formula; space group; case; theory; result
LaMgCu; P-62m; (20-21) facet; r²SCAN; surface energy 0.95 J/m2
RbKLiAlAs2; Cmce; (010) surface; HSE06, as a correction to r²SCAN+rVV10; "ionisation energy by HSE06 1.83 eV; electron affinity by HSE06 at the most stable face -0.42 eV"
InAs5O9; P-3; -; r²SCAN+rVV10; volume 17.2 Å³/atom
Tl2BaCa6Sn2As2Se7; P-3m1; -; r²SCAN+rVV10; bulk modulus 38 GPa
Cu3SiSe4; I-42m; -; r²SCAN+rVV10; share of the equilibrium shape on {001} 9 %
YHfRe3Os; P63mc; -; r²SCAN; volume 17.6 Å³/atom
La4Ru15SbAs45Te3; R3; -; r²SCAN; "density 7.61 g/cm³; cohesive energy 4.15 eV/atom; states at Fermi level 0.104 per eV per atom"
Cu2Ga2SeS3; C2; (2 0 -1) facet; r²SCAN; surface energy 0.54 J/m2
Li4BiNb3O12; R3; -; r²SCAN; bulk modulus 119 GPa
Cu3Al2; I4/mmm; -; r²SCAN; net magnetic moment 0.00 μB/atom
LiCu2SbO4; C2/c; -; r²SCAN; "density 5.64 g/cm³; energy above competing phases 50 meV/atom; cohesive energy 4.19 eV/atom"
Sc4In2N3; P-3m1; -; a learned potential, on slabs that it relaxed and DFT didn't; "mean surface energy of the equilibrium shape, from slabs that a learned potential relaxed and DFT didn't 1.07 J/m²; share of the equilibrium shape on its main form of face, from slabs that a learned potential relaxed and DFT didn't 65 %; flatness of the equilibrium shape, from slabs that a learned potential relaxed and DFT didn't 1.62; elongation of the equilibrium shape, from slabs that a learned potential relaxed and DFT didn't 1; sphericity of the equilibrium shape, from slabs that a learned potential relaxed and DFT didn't 0.82"
BiSc6Se4; Cmcm; -; r²SCAN; "density 5.52 g/cm³; energy above competing phases 45 meV/atom; cohesive energy 4.79 eV/atom; states at Fermi level 0.71 per eV per atom"
LaNi2SbP; P4/nmm; (2 0 1) facet, no spin; r²SCAN; work function 3.42 eV
BiCu2SbS4; Pmn21; (1 0 0) facet; r²SCAN+D4; surface energy 0.49 J/m2
Th2Cr2C3; C2/m; -; GGA-PBEsol; "density 10.16 g/cm³; states at Fermi level 0.69 per eV per atom"